reaction Ni(Me-amd)2(g) + 2 HCHO(g) → Ni(s) + 2 C2H2(g) + 4 HCN(g) + 2 CO(g) + 7 H2(g), Me-amd: N,N'-dimethylacetamidinate / CCSD(T) with measured sublimation enthalpies / change in enthalpy on reaction, ΔH, at 298 K 8.94 eV
hydroxylated h-La2O3(0001) with 10.0 OH nm⁻², O atom (in C2H3O2; bonded to C, and to La of the surface; accepting an H bond from O; one of 2 alike) of reacted acetic acid (split into C2H3O2 (on La) and H (on O)), θ = 0.83 nm⁻² / r²SCAN on r²SCAN+rVV10 geometries (remark: one of several forms of this termination; the surface is metastable, as it has a lower form; other products may be lower; a little less sure, as it converged slowly) / Bader charge on O in the core-hole state, including the charge of the hole -0.74 e / extra electrons in the adsorbate's Bader volumes with the core hole relative to the ground state (overestimate of charge transfer) 0.15
fluorinated monoclinic HfO2(-111), with 18.3 F per nm², surface Hf atom (bonded to 4 F and 4 O; 2.2 Å below the adsorbate-free surface's top heavy atom) beside intact adsorbed SiH3(NiPr2), coverage 0.76 per nm² / HSE06 ΔSCF on r²SCAN+rVV10 geometries (remark: its lab check passed, but had no case like this; the surface is metastable, as it has a lower form; its calibration, in a metal, may not carry over; a bond of the surface opens; less sure, as electrons probably drifted into a level that the hole pulls down; less sure for a transition metal in a compound) / Hf 4f7/2 core ionization energy (relative to the vacuum level of the surface with no adsorbate, calibrated using one experimental peak) 24.90 eV
amorphous Ga-Zn oxide (Ga:Zn = 1:1), Ga atom (bonded to 4 O; 3.82 Å from the defect) at interstitial H (charge -1; as a hydroxyl; nearest metals Zn at 2.4 Å, Ga at 2.5 Å, Ga at 2.6 Å, Zn at 2.7 Å and Ga at 3.0 Å) / HSE06 on r²SCAN geometries (remark: such values missed their lab check; a learned potential made the glass; metals trap two of the electrons; includes a lasting rearrangement of the glass) / C_Q (e²qQ/h) of ⁷¹Ga 14.3 MHz
rutile SnO2, complex formed by tin-site tantalum and tin-site zinc (TaSn–ZnSn), charge +1, spin 1, about C1 symmetry, nucleus: Sn with 6 O at 2.03 to 2.07 Å, 4.7 Å from the atom with the most spin / DD-PBE0 on HSE06 geometries (remark: the isotropic part lacks core polarization) / isotropic ¹¹⁹Sn hyperfine coupling constant A_iso 11.4 MHz / anisotropic part (A∥ − a)/2 of the ¹¹⁹Sn hyperfine interaction 0.19 MHz
an O vacancy near the interface of HfO2/SiO2 on Si0.5Ge0.5(001) strained to Si, 0.3 Å into the Si0.5Ge0.5 from interface 1, the upper (001) face of Si0.5Ge0.5 against SiO2, total charge 0, reaction: Si-Si + HF → Si-F + H-Si / RPBE + transition-state theory with a kT/h prefactor (remark: one path at one site in one model; an end point may not be fully relaxed; more than one step, with one saddle converged; not checked against measurements) / log10 of the ZPE-corrected reverse rate constant in s⁻¹ at 125 °C -7.2 / log10 of the ZPE-corrected reverse rate constant in s⁻¹ at 400 °C 1.3
bare Si(100), with buckled dimers (p(2×2)), C atom (bonded to N and 3 C) of intact adsorbed Ta(NtBu)(NEt2)3, coverage 0.42 per nm² / r²SCAN ΔSCF on r²SCAN+rVV10 geometries (remark: its lab check passed, but had no case like this; at best metastable, as a reacted form is lower) / C 1s core ionization energy (relative to the vacuum level of the surface with no adsorbate, calibrated using one experimental peak) 291.29 eV
amorphous mixed oxide of indium, gallium and zinc in the atomic proportions 2:1:3, O atom (bonded to 1 In and 2 Zn at 1.92 to 2.13 Å), non-defective cell, melt-quench realization 6 / r²SCAN with semicore states (remark: such values missed their lab check; a learned potential made the glass) / ¹⁷O QCC (C_Q) -1.49 MHz
gaseous HfI3, 10 Pa diluted in 100 Pa N2 / unimolecular rate theory on ωB97M(2)//PBE0-D3(BJ) (remark: the same calculation in ωB97M-V missed its lab check on main-group rates) / log k upper limit (base 10, k in s⁻¹) for total one-step unimolecular decomposition at 100 °C -35.1 / log k upper limit (base 10, k in s⁻¹) for total one-step unimolecular decomposition at 200 °C -25.0 / log k upper limit (base 10, k in s⁻¹) for total one-step unimolecular decomposition at 300 °C -18.6 / log k upper limit (base 10, k in s⁻¹) for total one-step unimolecular decomposition at 400 °C -14.1
amorphous indium gallium oxide with an atomic In:Ga ratio of 1:1, In atom (bonded to 5 O; 3.94 Å from the defect) at an O vacancy holding one H (charge -1; as H on metal; the missing O was bonded to 1 In and 2 Ga; nearest metals Ga at 1.6 Å, Ga at 1.6 Å, In at 2.3 Å, In at 3.4 Å and Ga at 3.6 Å) / r²SCAN (remark: such values missed their lab check, which had only other elements; a learned potential made the glass; metals trap two of the electrons, and in HSE06 such forms are almost never as stable as charge +1) / ¹¹⁵In quadrupolar coupling constant C_Q -309 MHz / quadrupole asymmetry parameter η 0.59
ZrHfO4 in Pc, complex formed by hafnium-site gallium and an interstitial hydrogen atom (Ga_{Hf}–H_{i}), polar orthorhombic phase, Hf and Zr in alternate (001) planes, charge -1, spin 1/2, about C1 symmetry, nucleus: Zr with 7 O at 2.03 to 2.28 Å, 3.28 Å from the atom with the most spin / HSE06 (remark: this charge is never the stable one; the isotropic part lacks core polarization) / ⁹¹Zr anisotropic hyperfine coupling constant b (A∥ = a + 2b) -0.47 MHz
amorphous In-Ga-Zn oxide (In:Ga:Zn = 1:4:1), Ga atom (bonded to 4 O; 3.40 Å from the defect) at an O vacancy holding one H (charge -1; as H on metal; the missing O was bonded to 1 In, 1 Ga and 2 Zn; nearest metals Zn at 1.9 Å, Zn at 2.0 Å, Ga at 2.2 Å, In at 2.2 Å and Ga at 3.4 Å) / r²SCAN (remark: not checked against measurements; a learned potential made the glass; metals trap two of the electrons, and in HSE06 such forms are almost never as stable as charge +1; includes a lasting rearrangement of the glass; without the cell's charged background, about 0.2 eV higher per unit of positive charge; with the core hole its sign may differ) / Ga 1s BE shift (initial state only) vs. mean Ga BE of the defect-free film 0.07 eV / Ga 1s BE shift (initial state only, same atom, defective minus pristine) -0.01 eV
bilayer of α-In2Se3-type Al2Se3 (fourfold side up) on α-In2Se3-type Al2Se3 (fourfold side down) sliding from AbBcA BcAaB to AbBcA CaBbC stacking, stacking order: bottom → top, anions: uppercase / LDA (remark: not checked against measurements; the LDA lacks long-range dispersion) / interlayer binding energy (in AbBcA BcAaB stacking) 9.18 meV/Å²
unmodified aluminum (111), ordered monolayer of the phosphonic acid C12H27O3P (R-PO(OH)2 → RPO3H* + ½ H2, R = dodecyl), 4.84 molecules/nm², 1 per cell / BEEF-vdW on rev-vdW-DF2 geometries (remark: not checked against measurements) / bare-surface work function Φ0 4.32 eV
corundum (Al2O3), complex formed by oxygen-site fluorine and aluminum-site hafnium (FO–HfAl), charge +1, spin 1/2, about C1 symmetry, nucleus: O with 4 Al at 1.83 to 2.01 Å, 3.48 Å from the atom with the most spin / HSE06 / p contribution to the site's PAW-sphere spin magnetisation 0.006 electrons
(110) facet of α-PdCl2, reaction Pd(CH3CN)2* + 2 Cl* → Pd vacancy + PdCl2(CH3CN)2(g) at a top Pd atom (originally bonded to 4 Cl), periodic surface cell, 1.55 nm² in area / rev-vdW-DF2//r²SCAN+rVV10 (remark: not checked against measurements; a state may be metastable) / energy change on desorption of the etch product 2.63 eV
Cl on O's site in amorphous In-Ga-Zn oxide (In:Ga:Zn = 10:1:1), at an O site originally bonded to In at 2.01 Å, In at 2.12 Å, In at 2.14 Å / HSE06 (relaxed in HSE06) (remark: a learned potential made the glass; not checked against measurements; one site in one model; includes a lasting rearrangement of the glass) / incorporation energy of ½Cl2 into the O vacancy (initial charge 0, final charge +1, Fermi energy at the CBM, negative if exothermic) -1.68 eV / incorporation energy of ½Cl2 into the O vacancy (initial charge +2, final charge +1, Fermi energy at the CBM, negative if exothermic) -2.04 eV
clean (110)-oriented GaAs surface, surface Ga atom (bonded to 3 As, and to Cl of the adsorbate; 0.2 Å below the adsorbate-free surface's top heavy atom) beside reacted Cl2 (split into Cl (on As) and Cl (on Ga)), θ = 0.74 nm⁻² / PBEsol ΔSCF on r²SCAN+rVV10 geometries (remark: its lab check passed, but had no case like this; other products may be lower) / ΔBE(Ga 2p3/2) vs. the substrate peak 0.14 eV
H* on Ir(111) with 3.7 pre-adsorbed N* per nm², slab area 1.61 × 10⁻¹⁴ cm² per cell / optB88-vdW//rev-vdW-DF2 (remark: the same calculation in rev-vdW-DF2 missed its lab check on clean surfaces; the clean surface's cell may differ in width) / ΔE_ads relative to the clean surface (positive = weaker adsorption) 0.03 eV
three-coordinated Si defect (2 × Si, 1 × O neighbors) near the interface of Si(001) with Al2O3, 0.6 Å into the Si from interface 2, the lower (001) face of Si against Al2O3, total charge 0, reaction: Si-H → bare Si + H on a nearby anion / HSE06 (remark: one path at one site in one model; this method missed its lab check) / energy barrier from the initial state to the transition state 2.14 eV / back-reaction barrier, Eb,rev 0.38 eV / energy change of the reaction (products minus reactants) 1.76 eV
rhombohedral BaTiO3 in R3m, Pt on Ti's site / DD-RSH-CAM (remark: spin-orbit coupling matters here, and is left out; less sure for a partly filled d or f shell; a charge may not be stable) / transition level ε(2+/+) measured from the VBM 1.07 eV / transition level ε(2+/+) measured down from the CBM 4.12 eV / transition level ε(+/0) measured from the VBM 1.26 eV / transition level ε(+/0) measured down from the CBM 3.93 eV
free-standing ZrO2 slab (parent phase: monoclinic P21/c, orientation: (-111), cation layers: 6), dopants in the middle layers: 1 Si for Zr in a bare 2×1 cell of 89 Å² / r²SCAN on r²SCAN+rVV10 geometries (remark: not checked against measurements) / E_sol (α-cristobalite in, m-ZrO2 out) 2.222 eV per Si / magnitude of the dopant-induced change in the vacuum potential step across the slab 0.19 eV
SiO2(101) (α-cristobalite, 4.9 single silanols/nm²), band of the O-H stretch of OH bonded to Al and Si (mixed with the O-H stretch of weakly hydrogen-bonded OH bonded to Si; one mode per cell) at the reacting site after the step O-SiMe3* + Al2Me6 → O-Al2Me5* + SiMe4 (earlier: SiMe3(NMe2) binds at O-H and loses NMe2 as HNMe2), computational cell 1.6 nm² in area / rev-vdW-DF2 (remark: the product may have lower forms) / mean length of the bonds involved in the stretch 0.979 angstrom
a-InGaZnO4 (6.9 OH/nm²), band of the symmetric Si-C stretch of CH3 bonded to Si (one mode per cell) at the reacting site after the step O-H* + SiMe3(NMe2) → O-SiMe3* + HNMe2, computational cell 1.2 nm² in area / PBEsol (remark: such values missed their lab check in r2SCAN+rVV10; one small patch, and a learned potential made the glass; the product may have lower forms) / harmonic normal-mode frequency 615 1/cm
the reaction HCOOH* → HCO* + OH* on Ru(10-15) precovered with 1.8 acac per nm², 1.69 nm² cell, acac: acetylacetonate / harmonic transition-state theory on rev-vdW-DF2 (remark: this method missed its lab check on clean surfaces' barriers) / decadic logarithm of the forward rate coefficient in s⁻¹ at 200 °C 9.3 / decadic logarithm of the forward rate coefficient in s⁻¹ at 300 °C 10.0 / decadic logarithm of the forward rate coefficient in s⁻¹ at 400 °C 10.6 / log10 kb (s⁻¹ per site, unit coverages) at 300 °C 0.6
C in Fd-3m, Be on C's site next to interstitial H, charge 0, spin 1/2, about Cs symmetry, nucleus: C with 3 C at 1.50 to 1.51 Å, 1 H at 1.65 Å and 1 Be at 1.80 Å, with the most spin / HSE06 (remark: probably depends on the cell's size) / isotropic ¹³C hyperfine coupling constant 61.0 MHz / b(¹³C) (where A∥ = a + 2b) 35.5 MHz / local spin population from Voronoi analysis 0.273 electrons / local s-channel spin population (PAW-sphere projection) 0.015 electrons / p contribution to the site's PAW-sphere spin magnetisation 0.191 electrons
wurtzite GaN, complex formed by gallium-site iron and a missing gallium atom (FeGa–VGa), total spin moment of 6 μB in the -2 charge state and 5 μB in the -3 charge state, with a metastable structure in the -3 charge state / HISS (remark: the spin is unsure; such barriers missed their lab check, and real ones can be far lower) / height of the crossing point above the initial-state minimum in the configuration coordinate diagram, electron capture at q = -2 0.15 eV / Marcus barrier for electron capture in charge state -2 0.17 eV / Marcus hole-capture barrier, q = -3 1.28 eV
reaction AlH3(N(CH3)3)* → AlH2(N(CH3)3)* + H* on Rh(111) precovered with 2.5 Me-amd per nm², 1.57 nm² cell, Me-amd: N,N'-dimethylacetamidinate / harmonic transition-state theory on r²SCAN+rVV10//rev-vdW-DF2 (remark: the same calculation in rev-vdW-DF2 missed its lab check on clean surfaces' barriers; the slab's lower magnetic state isn't used; may be too fast, as any rise to the separated fragments isn't counted) / log₁₀ of the reaction probability per gas-surface collision at 300 °C, without blocking by the layer 0.0
amorphous Si2N2O with 1.7 NH2/nm², 3.4 OH/nm² and 3.4 NH/nm², after uptake of 6.8 HCl/nm², reaction HCl(g) → HCl(surface, split or whole), periodic surface cell, 1.18 nm² in area / RPBE//r²SCAN+rVV10 (remark: not checked against measurements; a rebuilt layer, which a real surface needn't reach; its edge-sharing tetrahedra may be unusually reactive; one patch of a glass that a learned potential made; the starting surface has a lower form) / integral reaction energy at this coverage, averaged from zero coverage -0.65 eV / interval-averaged reaction energy (coverage from 5.1/nm² to the current coverage) -0.27 eV
4H-SiC, complex formed by silicon-site beryllium and silicon-site phosphorus (BeSi–PSi), ground-state configuration in each charge state / DD-r²SCAN (remark: not checked against measurements) / P_min (q = 0), lowest principal value of the elastic dipole tensor Pij (P > 0 for expansion) -5.7 eV / middle principal value of the elastic dipole tensor Pij at q = 0 (positive = expands the crystal) -3.6 eV / maximum eigenvalue of the elastic dipole tensor Pij for q = 0 (positive = expansive) -2.7 eV
Al(CH3CH(CH2)CH3)(CH2CHCH2) on the Al-terminated Ni2Al3(10-11) surface / rev-vdW-DF2 (remark: this method missed its lab check) / formation energy referenced to solid Al and gas-phase CH4 and H2 3.95 eV
amorphous indium zinc oxide with an atomic In:Zn ratio of 1:2, In atom (bonded to 6 O; 3.47 Å from the defect) at an O vacancy holding one H (charge +1; as H on metal; the missing O was bonded to 4 Zn; nearest metals Zn at 1.9 Å, Zn at 1.9 Å, Zn at 2.0 Å, Zn at 2.5 Å and Zn at 3.5 Å) / HSE06 on r²SCAN geometries (remark: such values missed their lab check, which had only other elements; a learned potential made the glass; the sign means little, as η is near 1) / ¹¹⁵In quadrupolar coupling constant C_Q -234 MHz